Simulation summary

OsSi (osmium monosilicide) (#221), free-standing (100) slab, 0.44 nm thick,, 3 atomic planes, both outermost planes Si, [011] transport at 300 K by RPBE on rescaled r2SCAN geometries (remark: not checked against measurements) => ballistic conductance per unit width at E − EF = -0.2 eV 6.14 G₀/nm, ballistic conductance per unit width at E − EF = -0.1 eV 4.99 G₀/nm, ballistic conductance per unit width at E − EF = +0.1 eV 4.90 G₀/nm, ballistic conductance per unit width at E − EF = +0.2 eV 4.58 G₀/nm